Rb2NaAlSb2 (No. 72) by DFT-HSE06 → computed band gap 1.71 eV
Ba3CdTe2O9 (P-3m1) by DFT-r2SCAN → computed band gap 0.00 eV